Calculated properties

When SrZnP14 (Pnma) is calculated with r2SCAN, the distance to the next valence band is 0.00 eV.
When RbBi (No. 14) is calculated with r²SCAN+rVV10, the distance to the next valence band is 0.00 eV.